First-principles data

r2SCAN meta-GGA predicts that the (130) surface of Hf3AlN (Cmcm) (remark: on (130), with the saddle 0.48 eV below the gas) has a barrier to splitting gaseous H2 in r2SCAN of 0 eV.
r2SCAN meta-GGA predicts that the (010) surface of HgAu2SnSe3S (Cm) (remark: on (010), next to Au) has a barrier to splitting gaseous H2 in r2SCAN of 0.911 eV, an energy of H2's fragments side by side in r2SCAN of 0.62 eV and a transition-state energy for splitting H2 in r2SCAN of 0.91 eV.
r2SCAN meta-GGA predicts that the (100) surface plane of Gd$_{3}$AlO (No. 221) (remark: on the Gd2O side of (100), with the saddle 0.01 eV below the gas) has a barrier to splitting gaseous H2 in r2SCAN of 0 eV.
r2SCAN meta-GGA gives the (100) surface of CsTl4Bi2 (P42/mnm) (remark: on (100), next to Bi, Cs and Tl) a barrier to splitting gaseous H2 in r2SCAN of 1.148 eV, a transition-state energy for splitting H2 in r2SCAN of 1.15 eV and an energy of H2's fragments side by side in r2SCAN of 1.04 eV.
r2SCAN meta-GGA predicts that the (111) surface of Ti3Zn3N (Fd-3m) (remark: on the Zn side of (111), nearest to Ti) has a barrier to splitting gaseous H2 in r2SCAN of 0.022 eV and a transition-state energy for splitting H2 in r2SCAN of 0.02 eV.
r2SCAN meta-GGA predicts that a (100)-oriented surface of monoclinic Ag2HgSnTe2Se2 (No. 5) (remark: on (100), next to Ag and Se) has a barrier to splitting gaseous H2 in r2SCAN of 1.635 eV and a transition-state energy for splitting H2 in r2SCAN of 1.64 eV.
r2SCAN meta-GGA gives the (001) surface of Ca2Au4Zn3 (Cmcm) (remark: on (001), next to Au) a barrier to splitting gaseous H2 in r2SCAN of 0.437 eV, a barrier to splitting adsorbed H2 in r2SCAN of 0.52 eV, a transition-state energy for splitting H2 in r2SCAN of 0.44 eV and an energy of H2's fragments side by side in r2SCAN of -0.13 eV.
the study of a molecule's splitting in DFT (r²SCAN, on a path from the gas that only a learned potential relaxed) gives the (10-10) surface plane of ordered Sc$_{1.5}$Ga$_{0.5}$N (No. 194) (remark: on (10−10)) a barrier to splitting gaseous H2 in r2SCAN of 0 eV.
r2SCAN meta-GGA gives the (102) surface plane of CdIn$_{2}$GeAs$_{4}$ (No. 82) (remark: on the second side of (102), nearest to As and Ge) a barrier to splitting gaseous H2 in r2SCAN of 0.591 eV and a transition-state energy for splitting H2 in r2SCAN of 0.59 eV.
r2SCAN meta-GGA gives the (0001) surface plane of Zr$_{4}$AlN$_{2}$ (No. 194) (remark: on (0001), with the saddle 0.36 eV below the gas) a barrier to splitting gaseous H2 in r2SCAN of 0 eV.